{"compound": "amorphous Ga-Zn oxide (Ga:Zn = 5:1)", "system": "Ga atom (bonded to 4 O; 3.24 Å from the defect) at an O vacancy (charge 0; the missing O was bonded to 1 Ga and 2 Zn; nearest metals Ga at 1.5 Å, Zn at 1.6 Å, Zn at 2.5 Å, Ga at 3.2 Å and Ga at 3.5 Å)", "method": "LAK on r2SCAN geometries", "remark": "such values missed their lab check; a learned potential made the glass; the sign means little, as η is near 1", "⁷¹Ga quadrupole coupling constant (C_Q) [MHz]": -20.1}
{"compound": "a-In-Ga-O (cation ratio In:Ga = 1:2)", "system": "Ga atom (bonded to 5 O; 3.02 Å from the defect) at an O vacancy (charge 0; the missing O was bonded to 3 Ga; nearest metals Ga at 1.5 Å, Ga at 1.5 Å, Ga at 2.4 Å, Ga at 3.0 Å and Ga at 3.0 Å)", "method": "LAK on r2SCAN geometries", "remark": "such values missed their lab check; a learned potential made the glass", "⁷¹Ga quadrupole coupling constant (C_Q) [MHz]": -6.9}
{"compound": "amorphous In-Ga-Zn oxide (In:Ga:Zn = 1:4:1)", "system": "Ga atom (with a share of the trapped electrons; neighbours O at 1.89, 1.90 and 1.93 Å; nearest metal In at 2.76 Å; 2.39 Å from the defect) at interstitial H (charge -1; as a hydroxyl; nearest metals Ga at 2.4 Å, Zn at 2.4 Å, Ga at 2.5 Å, Ga at 2.5 Å and In at 2.8 Å)", "method": "DFT-r2SCAN", "remark": "such values missed their lab check; a learned potential made the glass; metals trap two of the electrons, and in HSE06 such forms are almost never as stable as charge +1", "⁷¹Ga quadrupole coupling constant (C_Q) [MHz]": -18.8, "quadrupolar asymmetry parameter ηQ": 0.44}
{"compound": "a-In-Ga-O (cation ratio In:Ga = 1:5)", "system": "Ga atom (bonded to 5 O; 3.69 Å from the defect) at an O vacancy (charge +2; the missing O was bonded to 3 Ga; nearest metals Ga at 1.8 Å, Ga at 1.9 Å, Ga at 3.3 Å, Ga at 3.5 Å and Ga at 3.6 Å)", "method": "HSE06 on r2SCAN geometries", "remark": "such values missed their lab check; a learned potential made the glass; includes a lasting rearrangement of the glass", "⁷¹Ga quadrupole coupling constant (C_Q) [MHz]": 22.2}